Computed values

(11-20)-oriented Ag surface [R-3m], 7.2 Å thick / EAM (force field) / surface energy per unit area: 1.08 J/m² [experiment: Ag (Fm-3m): mean surface energy 1.14 J/m² (crystal-vapor)]